DFT results

* monoclinic zirconium dioxide (No. 14), H-Mg pair (H_i–Mg_Zr), charge 0, spin 1/2, about C1 symmetry, nucleus: Zr with 7 O at 2.08 to 2.19 Å, 2.08 Å from the atom with the most spin: DD-PBE0 on HSE06 geometries (remark: this charge is never the stable one; the isotropic part lacks core polarization) axial ⁹¹Zr hyperfine coupling b (A∥ = a + 2b) -0.56 MHz
* ordered Hf0.5Zr0.5O2 (No. 7), Ti-Al pair (Ti_Hf–Al_Zr), polar orthorhombic phase, Hf and Zr in alternate (001) planes, charge -2, spin 1/2, about C1 symmetry, nucleus: Zr with 7 O at 2.05 to 2.23 Å, 3.4 Å from the atom with the most spin: r²SCAN on HSE06 geometries (remark: hardly checked against measurements for such a metal; the isotropic part lacks core polarization; in a test radical the isotropic part was over 25% off the all-electron value) axial ⁹¹Zr hyperfine coupling b (A∥ = a + 2b) 0.28 MHz